Simulation summary

Within DFT-PBEsol, random substitution of titanium by silicon in hexagonal Ti [P6_3/mmc] (c = 12.0/100 per lattice site) is found to have a r.m.s. atomic displacement √⟨u²⟩ relative to the lattice sites of 0.17 Å and a largest principal strain against the perfect crystal at equal volume (in any cell, uncertain by up to 2 points) of 1.0 %. Within DFT-PBEsol, antisite disorder in WSi2 [I4/mmm] (long-range order parameter 0.90, where 1 is ordered and 0 random) is found to have a r.m.s. atomic displacement √⟨u²⟩ relative to the lattice sites of 0.12 Å and a largest principal strain against the perfect crystal at equal volume (in any cell, uncertain by up to 2 points) of 0.3 %.